Crystal  Symmetry  Case  measured  Theory  Formation energy [eV/atom]
trigonal Al3BC2  P-3m1  -  -  HSE06 hybrid DFT  -0.16
rhombohedral Li7NiN2  R-3m  -  -  r2SCAN meta-GGA  -0.32
Sm3PbC  Pm-3m  -  -  r2SCAN meta-GGA  -0.62
cubic TiFeNiGa  F-43m  -  -  r2SCAN meta-GGA  -0.41
orthorhombic CePtAl  Pnma  -  -  r2SCAN meta-GGA  -1.11
tetragonal K2NaMoF6  I4/m  -  -  DFT (PBE)  -2.63
δ-LiV2O5  -  -  -  r2SCAN meta-GGA  -2.56
trigonal KNbV2O8  P-3m1  -  -  r2SCAN+rVV10  -2.67
trirutile LiNiFeF6  P42nm  -  -  r2SCAN+U  -2.66
cubic Fe8Co3Pd5  Pm-3m  -  -  r2SCAN meta-GGA  -0.01
monoclinic IrVO4  P21  -  -  r2SCAN meta-GGA  -1.79
monoclinic Fe3Sb2O10  C2  -  -  r2SCAN+U  -1.53
Li2MgGe  Fm-3m  -  -  r2SCAN meta-GGA  -0.30
cubic LiIrPbH6  F-43m  -  -  r2SCAN meta-GGA  -0.19
trigonal LiAlP2S6  P312  -  -  r2SCAN+rVV10  -0.75
CoMnF4  Cmmm  -  -  r2SCAN+U  -2.66
monoclinic sulfuric acid (H2SO4)  C2/c  -  H2SO4 (phase not stated): formation enthalpy = -193.1 kcal/mol (from rhombic sulfur and gaseous elements)  r2SCAN+D4  -1.22
orthorhombic MnNiP  Pnma  -  -  r2SCAN+rVV10  -0.66
Ba4MnNbO8  Cmmm  -  -  r2SCAN+U  -3.00
Co3MnO6  R3  -  -  r2SCAN+U  -1.36
rhombohedral Rb6AsI3  R-3c  -  -  r2SCAN+rVV10  -1.12
monoclinic LiNi4O4F  C2/m  -  -  r2SCAN+U  -1.56
orthorhombic Cs2ZrSe3  Cmcm  -  -  r2SCAN+rVV10  -1.64
cubic Be3SiB2  Pn-3m  non-spin-polarized  -  r2SCAN meta-GGA  -0.02